Computed values

At the HSE06 level, a neutral cadmium antisite on the sulfur site (Cd_S) in stannite copper cadmium tin sulfide (32 atoms per supercell) shows a calculated ε(lowest unoccupied) − ε(highest occupied) of 0.203 eV.
At the PBEsol level, a (10-10) thin film of NiCdSn₂ (~7 Å thick, indexed on the ordered crystal's axes, outermost Sn replaced by Pb) shows a mean nearest-neighbour distance of 2.614 Å, a distance between the outermost atomic planes of 6.298 Å and a distance from a substituent to the closest unsubstituted atom of the slab of 2.629 Å.